Simulation summary

Compound & Symmetry & Case & Theory & Result \\
\hline
K2Al2Sb2O7 & P-3m1 & - & r2SCAN & D_calc 3.64 g/cm^3; formation energy with respect to competing phases -44 meV per atom; E_coh 4.94 eV/atom \\
HAsO2 & Pc & - & r²SCAN+D4 & D_calc 3.48 g/cm^3; formation energy with respect to competing phases 29 meV per atom \\
InLaPt & P-62m & - & r2SCAN & D_calc 10.35 g/cm^3; formation energy with respect to competing phases -62 meV per atom; E_coh 5.11 eV/atom; DOS at the Fermi level 0.79 per eV per atom \\
CaO6SrTi2 & Pmn2_1 & spin-unpolarized & r²SCAN+rVV10 & D_calc 4.62 g/cm^3; E_coh 6.61 eV/atom \\